Computed values

[RPBE//rev-vdW-DF2] reaction Ti(N(CH3)2)3* → Ti(N(CH3)2)2* + N(CH3)2* on Si-terminated C54-TiSi2(111) (remark: this method puts whole depositions too far uphill): reaction energy (each species adsorbed separately) = -0.34 eV
[rev-vdW-DF2//r²SCAN+rVV10] clean Ru(0001) surface, reaction [S]* + HfCp(NMe2)3 → NMe2* + [S]Hf(C5H5)(NMe2)2* (HfCp(NMe2)3 = (cyclopentadienyl)tris(dimethylamido)hafnium) at a full inhibitor layer of benzenethiol (bound by PhSH → C6H5* + S* + ½ H2; 1.9 per nm²), surface cell area 1.57 nm² (remark: not checked against measurements): reaction energy (from the separated reactants to the adsorbed products) = 0.15 eV, reaction energy (from the separated reactants to the separated products) = 4.03 eV
[r²SCAN+rVV10//rev-vdW-DF2] AlH(CH3)Cl_ads → AlH(CH3)_ads + Cl_ads on aluminum-terminated Al3Ta(110) (remark: this method puts whole depositions too far uphill): reaction energy (each species adsorbed separately) = 0.51 eV
[r²SCAN+rVV10] fluorinated wurtzite ZnO(0001), with 5.6 bridging F per nm², etch step *ZnF2 + *O + HF(g) + H2O(g) → *ZnF2-F + *O-H + H2O(g) (HF splitting its H-F bond over ZnF2 and O, with H2O as the proton's relay), 1.08 nm² cell (remark: not checked against measurements; other bonds change too; the polar slab has an unscreened field; the product isn't quite the equation's): reaction energy (from the separated reactants to the separated products) = -0.89 eV, reaction energy (from the separated reactants to the adsorbed products, before desorption) = -2.06 eV, desorption energy of the gaseous product = 1.17 eV
[RPBE//rev-vdW-DF2] the reaction BH2F* → BHF* + H* on Mo(110) (remark: not checked against measurements): reaction energy (each species adsorbed separately) = -0.38 eV
[r²SCAN+rVV10//rev-vdW-DF2] elementary step MoBr3* + * → MoBr2* + Br* on tetragonal MoSi2(112) with Si termination (remark: this method puts whole depositions too far uphill): reaction energy (each species adsorbed separately) = -0.48 eV
[r²SCAN+rVV10//rev-vdW-DF2] Ir(PF3)2* → Ir(PF3)* + PF3* on Si-terminated IrSi(011) (lattice parameters b < a < c) (remark: this method puts whole depositions too far uphill): reaction energy (each species adsorbed separately) = 0.65 eV
[optB88-vdW//rev-vdW-DF2] reaction Zn(N(CH3)2)(C2H5)* → Zn(N(CH3)2)* + C2H5* on W(110) (remark: this method puts whole depositions too far uphill): reaction energy (each species adsorbed separately) = -0.57 eV
[RPBE//rev-vdW-DF2] SiHOC(CH3)(CHC(CH3)(O))* → SiOC(CH3)(CHC(CH3)(O))* + H* on Co(0001) (remark: not checked against measurements): reaction energy (each species adsorbed separately) = -0.23 eV
[HSE06-D3(BJ)//r²SCAN+rVV10] Cl-covered Si(001)-2×1, reaction SiH3(g) + Cl* → SiH3Cl(g) (abstraction by a radical) at a surface Ge atom next to Si, 2.36 nm² cell (remark: not checked against measurements): reaction energy (from the separated reactants to the separated products) = -1.00 eV, reaction energy (from the separated reactants to the adsorbed products, before desorption) = -1.34 eV, desorption energy of the gaseous product = 0.34 eV
[ωB97M-V//r²SCAN+rVV10] hydroxylated alpha-Al2O3 (0001) surface with 15.3 bridging OH groups per square nanometre, reaction O-MoF5* + H2O → O-MoF4(OH)* + HF (co-reactant's ligand exchange; following O-H* + MoF6 → O-MoF5* + HF; the grafted Mo is bonded to one O of the surface), 1.37 nm² supercell (remark: not checked against measurements; other bonds change too): reaction energy (from the separated reactants to the separated products) = -0.55 eV, desorption energy of the gaseous product = -0.05 eV
[r²SCAN+rVV10//rev-vdW-DF2] formation of surface-bound methylcyclopentadienyl and SiI3 from adsorbed cyclo[C(CH3)(SiI3)CHCHCHCH] on the Si termination of PtSi(011) (lattice constants b < a < c) (remark: not checked against measurements; a pose with a barely broken bond is lower): reaction energy (each species adsorbed separately) = -0.98 eV
[rev-vdW-DF2//r²SCAN+rVV10] bare tetragonal W2N(001), of the β-Mo2N type, reaction RuO4 → RuO3* + O*, surface cell area 1.46 nm² (remark: not checked against measurements; a structure isn't fully relaxed; its electronic state is in doubt; other bonds change too; the product is barely a minimum; the slab has a lower form): reaction energy (from the separated reactants to the adsorbed products) = -9.09 eV
[optB88-vdW//rev-vdW-DF2] reaction Cu(Cp)* → Cu* + (Cp)* on Al-terminated θ-CuAl2(001) (remark: this method puts whole depositions too far uphill; the surface itself rearranges): reaction energy (each species adsorbed separately) = 0.04 eV
[rev-vdW-DF2//r²SCAN+rVV10] β-Si3N4(0001) with 6.0 NH2 and 6.0 NH per nm², etch step (*N)2SiF2 + HF(g) + iPrOH(g) → (*N)SiF3 + *NH + CH3(CH(CH3)(OH))(g) (HF breaking the Si-N back bond, with iPrOH as the proton's relay; once the site has reacted with 1 HF; the site also has a dative bond to *NH2), 1.50 nm² cell (remark: not checked against measurements): reaction energy (from the separated reactants to the separated products) = -0.51 eV, reaction energy (from the separated reactants to the adsorbed products, before desorption) = -1.03 eV
[optB88-vdW//rev-vdW-DF2] the reaction CHOH* → COH* + H* on Al/Ir-terminated IrAl(110) (remark: not checked against measurements): reaction energy (each species adsorbed separately) = -0.14 eV